1. 0.25 ML O(fcc)/Ir(111)-(2×2), C atom (in CO; bonded to O, and to Ir of the surface) of reacted CoCp(CO)2 (split into C6H5CoO (on Ir) and CO (on Ir)), coverage = 0.98/nm2: r2SCAN+rVV10 (remark: other products may be lower) C–O bond length 1.15 Å, r(C_ads–Ir_surf) 1.83 Å, perpendicular height above the outermost heavy atom of the adsorbate-free substrate 0.8 Å
2. gas-phase dissociation AlMe3(PMe3)⁺ → AlMe2(PMe3) + CH3⁺: ωB97M-V//ωB97X-D3(BJ) (remark: not checked against measurements) D(0 K) 5.70 eV
3. gaseous As(OMe)⁺, doublet, cation of: methoxoarsenic: ωB97X-D3(BJ) As–O separation 1.662 Å
4. a-InGaZnO4 (low density, 4.75 g/cc), Zn atom (bonded to 4 O; 3.77 Å from the defect) at an O vacancy holding two H (charge +2; as one H on metal and a hydroxyl; the missing O was bonded to 2 In and 1 Ga; nearest metals Ga at 1.7 Å, In at 2.0 Å, In at 2.4 Å, Ga at 3.3 Å and Zn at 3.8 Å): LAK on r2SCAN geometries (remark: such values missed their lab check; a learned potential made the glass) nuclear quadrupole coupling constant C_Q of ⁶⁷Zn -26.7 MHz
5. diamond-cubic Ge (Fd-3m), Br on Ge's site, with the pure elements as reservoirs: rev-vdW-DF2 with HSE06 band edges (remark: an unsure finite-size correction; not converged with the cell's size; not checked against measurements) defect formation energy with EF halfway between the VBM and CBM 2.31 eV, favoured charge state with the Fermi energy at the middle of the band gap -1 e
6. lanthanum–platinum neutral-atom pair in isolation, lowest-energy state found, μ > 0 for Pt(δ+) polarity: scalar-relativistic r2SCAN electric dipole moment at an internuclear distance of 0.9 Å 0.93 D, electric dipole moment at an internuclear distance of 1 Å 0.10 D, electric dipole moment at an internuclear distance of 1.1 Å -3.36 D, electric dipole moment at an internuclear distance of 1.2 Å -5.20 D, electric dipole moment at an internuclear distance of 1.3 Å -6.26 D, electric dipole moment at an internuclear distance of 1.4 Å -6.84 D
7. bare (100) face of W, one impact of a neutral 15 eV He atom, perpendicular impact on a slab at 0 K, lateral offsets of 0.53 Å from an uppermost W and 1.73 Å from W lying 1.5 Å below the top, depth positive below the highest host atom: r2SCAN molecular dynamics (remark: one trajectory, not a mean) potential energy change at 14.3 fs 1.66 eV, potential energy change at 16.9 fs 1.01 eV, potential energy change at 22 fs 0.38 eV, potential energy change at 24.5 fs 0.24 eV, potential energy change at 27 fs 0.19 eV, potential energy change at 32 fs 0.23 eV
8. 4H-carborundum, N-N pair (N_i–N_i), 4H polytype, charge +1, spin 1/2, about C1 symmetry, nucleus: C with 2 N at 1.39 to 1.43 Å and 3 Si at 1.90 to 2.24 Å, 1.43 Å from the atom with the most spin: r2SCAN on HSE06 geometries (remark: this charge is never the stable one) Voronoi spin population of the atom 0.147 electrons
9. reaction Ti(N(CH3)2)Cl* → Ti(N(CH3)2)* + Cl* on Si-terminated C54-TiSi2(111): harmonic transition-state theory on RPBE//rev-vdW-DF2 base-10 logarithm of the forward reaction rate constant in s⁻¹ at 200 °C 7.5, base-10 logarithm of the forward reaction rate constant in s⁻¹ at 300 °C 8.5, base-10 logarithm of the forward reaction rate constant in s⁻¹ at 400 °C 9.3, log10 of the reverse rate constant in s⁻¹ at 300 °C, per site at unit coverages 11.4
10. CHCHCH_ads on rhodium (211): rev-vdW-DF2 shortest adsorbate-to-substrate C–Rh bond distance 2.03 Å, intramolecular C–H bond length of the adsorbed species 1.10 Å, C–C bond distance in the adsorbate 1.43 Å
11. reaction MoO2Br2(g) + 4 BH3(g) → Mo(s) + 2 BH2Br(g) + 2 BH2OH(g) + H2(g): optB88-vdW//rev-vdW-DF2 (remark: this method missed its lab check, putting depositions too far uphill) reaction energy (electronic) -3.63 eV, Gibbs reaction energy at 200 °C, all gases at 1 bar each -3.38 eV, Gibbs reaction energy at 300 °C, all gases at 1 bar each -3.38 eV, Gibbs reaction energy at 400 °C, all gases at 1 bar each -3.37 eV
12. gas-phase dissociation IrCp(CO)(py)⁺ → IrCp(py)⁺ (rearranged) + CO, py: pyridine: ωB97M-V//ωB97X-D3(BJ) (remark: not checked against measurements; far from the other functionals) D(0 K) 1.89 eV
13. hydroxylated m-ZrO2(-111) surface (4.5 bridging OH/nm²), MoO2Cl2 adsorbed on a full inhibitor layer of (dimethylamino)trimethylsilane (bound by SiMe3(NMe2) + H* → SiC3H9* + C2H7N; 3.0 per nm²), supercell area of 1.33 nm²: r2SCAN+rVV10 shortest distance from the molecule's Mo to an inhibitor's H 3.13 Å, z-position of the precursor Mo relative to the top heavy atom of the undisturbed layer 2.3 Å, total Bader charge of the adsorbed molecule -0.01 e
14. gas-phase reaction YCp3(NH3) → YCp3 + NH3: CCSD(T)//PBE0-D3(BJ) (remark: not checked against measurements) BDE_298 77.5 kJ/mol
15. amorphous In2O3, In atom (bonded to 6 O; 2.79 Å from the defect) at interstitial H (charge +1; as a hydroxyl; nearest metals In at 2.4 Å, In at 2.4 Å, In at 2.8 Å, In at 2.9 Å and In at 3.3 Å): DFT-r2SCAN (remark: such values missed their lab check, which had only other elements; a learned potential made the glass) quadrupole coupling constant C_Q of ¹¹⁵In -135 MHz, EFG tensor asymmetry 0.71
16. gas-phase DI process e⁻ + ZrCl2(OH)2 → 2e⁻ + ZrCl2(OH)⁺ + OH: B2GP-PLYP-D3(BJ)//ωB97X-D3(BJ) (remark: not checked against measurements) thermochemical reaction threshold ΔE(0 K) 12.80 eV
17. Pt ad-cluster of 2 atoms on a freestanding MoS2 sheet one layer thick, lacking one in 16 of its top S atoms, most stable configuration found, no reaction with the surface: HSE06+D3(BJ)//r2SCAN+rVV10 (remark: the same calculation in r2SCAN+rVV10 missed its lab check; a much lower form may have been missed; the flat form isn't level) binding energy per atom relative to free atoms (positive = bound) 4.55 eV
18. bare AlN(10-10), band of the rock of CH3 bonded to Si (the highest in wavenumber of 3 such; one mode per cell) at the reacting site after the step SiMe3(NMe2) → SiMe3* + NMe2*, 0.9 nm² cell: r2SCAN+rVV10 (remark: not checked against measurements; the product may have lower forms) surface-normal component of the infrared intensity per cell 68 km/mol
19. a-InZnO (In:Zn = 5:1), O atom (bonded to 4 In at 2.08 to 2.27 Å), sample 2, generated by quenching, no defect introduced: DFT-r2SCAN (remark: such values missed their lab check; a learned potential made the glass) NQCC C_Q for ¹⁷O 2.41 MHz, EFG tensor asymmetry 0.24
20. amorphous Al2O3 film surface with an areal OH density of 7.2/nm², reaction O-H* + MoOCl4 → O-MoOCl3* + HCl at a full inhibitor layer of (dimethylamino)trimethylsilane (bound by SiMe3(NMe2) + H* → SiC3H9* + C2H7N; 2.7 per nm²), supercell area of 1.11 nm²: optB88-vdW//r2SCAN+rVV10 (remark: not checked against measurements; one patch of a glass that a learned potential made; the slab has a lower form) ETS relative to the separated reactants 0.42 eV, activation barrier from the adsorbed state 1.34 eV, ETS(inhibited) − ETS(uninhibited), each at its best site 1.62 eV, reaction energy from the separated reactants to the adsorbed products 0.25 eV, reaction energy from the separated reactants to the separated products 0.24 eV
21. near-interfacial V_O in an amorphous HfO2/InGaZnO4 bilayer, both layers amorphous, 6.4 Å from interface 1 in a-InGaZnO4, coordinated by 1 Ga, 2 In and 1 Zn: DFT-HSE06 (remark: one site in one model) total spin magnetic moment (q = +1) 1 μ_B, shortest Zn-In distance across the vacancy in charge state +1 3.14 Å, maximum Hirshfeld spin moment on a single atom (Zn), charge state +1 0.34 μ_B
22. rearranged OH-terminated amorphous SiO2 with 4.1 OH/nm² replaced by F, cell area 1.45 nm²: r2SCAN+rVV10 (remark: a rebuilt layer, which a real surface needn't reach; from a provisional projection; one patch of a glass that a learned potential made) mean ICOHP of the intact Si–O back bonds before modification, for surface Si bonded to 1 F of the added atoms -8.86 eV, ⟨ICOHP⟩ of intact Si–O backbonds, after modification, surface Si with 1 added F -9.02 eV
23. amorphous In-Ga-Zn-O (In:Ga:Zn = 2:2:1), O atom (neighbours In at 2.06 Å (which has 5 O), In at 2.07 Å (5 O), In at 2.09 Å (5 O); 2.73 Å from the defect) at interstitial H (charge -1; as H on metal; nearest metals Zn at 1.6 Å, In at 2.3 Å, In at 2.6 Å, Ga at 3.4 Å and In at 3.6 Å): DFT-r2SCAN (remark: such values missed their lab check; a learned potential made the glass; usually not the lowest form at this charge) NQCC C_Q for ¹⁷O 6.19 MHz, EFG tensor asymmetry 0.25
24. (001)-oriented SrRuO3/P4mm-BaTiO3/SrRuO3 heterostructure with RuO2-terminated electrodes under short-circuit boundary conditions, 17 cation planes thick, ending in BaO, cubic perovskite SrRuO3 strained to fit the film, abrupt single-domain model, with Ca in place of all the outermost cations at its top interface, polarized toward the top interface: PBEsol on r2SCAN+rVV10 geometries (remark: the same calculation in HSE06 missed its lab check; sensitive to spin; a band edge may be pinned at the Fermi level) φBn at the interface where P points from the electrode into the film 0.81 eV, Φn (P pointing toward the interface) 0.15 eV, hole Schottky barrier height with polarization pointing away from the interface 1.00 eV, hole injection barrier at the electrode to which the polarization points 1.65 eV